Simulation summary

r²SCAN run on 3C-carborundum (space group F-43m, No. 216), complex of a B-on-Si substitution and a B-on-Si substitution, 3C polytype, charge 0, Cs symmetry, local vibrational mode: the 3rd highest of 4, mostly of atoms other than the defect's B and B, in a phonon gap (remark: its lab check passed, but had no case like this) finished: harmonic vibrational frequency = 686 cm⁻¹, harmonic wavenumber ω for the doubly ¹⁰B-substituted defect (¹¹B₂ → ¹⁰B₂) = 688 cm⁻¹
r²SCAN run on non-crystalline In–Ga–Zn oxide with [In]:[Ga]:[Zn] = 2:3:1, Zn atom (bonded to 4 O; 3.05 Å from the defect) at an O vacancy holding two H (charge +2; as one H on metal and a hydroxyl; the missing O was bonded to 2 In and 1 Ga; nearest metals Ga at 1.8 Å, In at 2.1 Å, In at 2.5 Å, Ga at 2.9 Å and Zn at 3.1 Å) (remark: not checked against measurements; a learned potential made the glass; without the cell's charged background, about 0.2 eV higher per unit of positive charge; with the core hole its sign may differ) finished: initial-state Zn 1s core-level shift (CLS) from the mean Zn binding energy in the defect-free film = 0.39 eV, initial-state ΔBE(Zn 1s) vs. the same atom without the defect = 0.26 eV
rev-vdW-DF2 run on bond scission in CH3OH* to give CH3* and OH* on Ru(0001) with a pre-existing CH2CHCHCH2 adlayer of density 2.0 nm⁻², surface cell area 1.02 nm² (remark: not checked against measurements) finished: energy of reaction with all species adsorbed separately = -0.84 eV
ωB97M-V//ωB97X-D3(BJ) run on the gas-phase abstraction Cu(P(CH3)3)(acac) + NH2 → Cu(CH3C(O)CHC(CH2)O)(P(CH3)3) + NH3, acac: acetylacetonate finished: κ_Eckart (highest TS, 100 °C) = 8, κ_Eckart (highest TS, 200 °C) = 3.5, κ_Eckart (highest TS, 300 °C) = 2.4, κ_Eckart (highest TS, 400 °C) = 1.9